1. Pd₂Pt₆Si in Immm: DFT-PBEsol average DOS within approximately ±0.4 eV of the Fermi level 0.955 states/eV per atom
2. Fe2P-type Pd₂Ge, Pb_Pd (11-fold site), 16.7% Pb: TM average DOS within approximately ±0.4 eV of the Fermi level 0.370 states/eV per atom